Al5P4As in Cm, #8, neutral P vacancy (V_P) (site 1 of 2), 30-site supercell by r2SCAN -> mean outward displacement of first-shell atoms from the defect site -0.174 angstrom, largest displacement of a host atom 0.400 angstrom